Calculated properties

At the HSE06 level, a NH-decorated O vacancy near the interface of monoclinic HfO2(001) on an amorphous SiO2 layer (d_int = 2.0 Å (in a-SiO2, from interface #1)) (remark: one site in one model; a nearby site is lower; a lower state of another sort isn't counted; not checked against measurements) shows a binding energy with respect to a gas-phase NH radical, positive when bound, with charge q = 0 before and after of 6.41 eV and a binding energy (positive if bound) relative to a free NH radical (Fermi level at the CBM of monoclinic HfO2) of 6.41 eV.